tetragonal Ac3 N5 Nb2 S2 (I4/mmm); r2SCAN meta-GGA; ⟨q_Bader⟩(Ac): 2.10 e; ⟨q_Bader⟩(Nb): 2.41 e; ⟨q_Bader⟩(N): -1.67 e; ⟨q_Bader⟩(S): -1.37 e
triclinic Fr1 Sb2 Te4 (P-1); r²SCAN+rVV10; ⟨q_Bader⟩(Fr): 0.77 e; ⟨q_Bader⟩(Sb): 0.57 e; ⟨q_Bader⟩(Te): -0.48 e
Sc2In (P-62m); r2SCAN meta-GGA; ⟨q_Bader⟩(Sc): 1.18 e; ⟨q_Bader⟩(In): -2.35 e
hexagonal Bi1 C2 Hf4 In1 (P-6m2); r2SCAN meta-GGA; ⟨q_Bader⟩(Hf): 1.63 e; ⟨q_Bader⟩(In): -0.94 e; ⟨q_Bader⟩(C): -2.31 e; ⟨q_Bader⟩(Bi): -0.94 e
monoclinic Nb2 Ta2 Ti3 (C2/m); r2SCAN meta-GGA; ⟨q_Bader⟩(Ti): 0.82 e; ⟨q_Bader⟩(Ta): -0.69 e; ⟨q_Bader⟩(Nb): -0.54 e
tetragonal In1 Pd14 Zr1 (P4/mmm); r2SCAN meta-GGA; ⟨q_Bader⟩(Zr): 1.84 e; ⟨q_Bader⟩(Pd): -0.19 e; ⟨q_Bader⟩(In): 0.88 e
hexagonal Au1 K4 Na1 P2 (P6_3/mmc); r²SCAN+rVV10; ⟨q_Bader⟩(K): 0.72 e; ⟨q_Bader⟩(Na): 0.82 e; ⟨q_Bader⟩(Au): -0.88 e; ⟨q_Bader⟩(P): -1.41 e
Mn4Pd4Pt5 (I4/m); r2SCAN meta-GGA; ⟨q_Bader⟩(Mn): 1.00 e; ⟨q_Bader⟩(Pd): -0.27 e; ⟨q_Bader⟩(Pt): -0.58 e